Computed values

## Si jump along O–Si(IV)–O around site 8 (128° and 133° Si–O–Si angles) at a rough, +0.3%-strained (001) Si–SiO2 interface
r²SCAN (VASP, on a learned potential's structure) results
E_form vs. the atom in crystalline Si: 2.64 eV